| crystal | space group | functional | result |
|---|---|---|---|
| Cs3ZnCl5 | I4/mcm, #140 | r2SCAN+rVV10 | electron effective mass 0.46 m₀ |
| NbFeNiRh | Pmmm, #47 | r2SCAN | density of states at the Fermi energy 0.36 per eV per atom |
| C15H11N3O3 | Cc, #9 | r2SCAN+rVV10 | electron density-of-states effective mass 12 m₀; conduction band effective density of states Nc at room temperature 9.8e+20 per cm³; E_CB2 − E_CB1 0.00 eV; effective mass of holes 9.9 m₀; hole DOS mass mdh 8.6 m₀; valence band effective density of states Nv at room temperature 6.3e+20 per cm³ |
| Zr4BiSbP2 | P-6m2, #187 | r2SCAN | volume-normalized absorption cross section of a small nanosphere in water (400–700 nm) 12 μm²/μm³; volume-normalized absorption cross section of a small nanosphere in water (700–1350 nm) 5.7 μm²/μm³ |